Computed values

| crystal | space group | system | functional | result |
|---|---|---|---|---|
| Pt2SnBi | P-6m2 | (11-20) surface, 8.5 Å film | DFT-PBEsol | E_vac − E_F 4.49 eV |
| tetragonal In2AlPAs2 | I-4m2 | (100) surface, 4.2 Å thick film | TPSS | IP 5.27 eV |
| Cu2HgSnS2Se2 | C2 | Br substituting for S, 1 in 8 | hybrid DFT (HSE06) | ΔE_sub 0.72 eV |
| Ba2LaRh | P4/nmm | (101) surface, 12.0 Å film | SOGGA | theoretical band gap E_g 0.00 eV |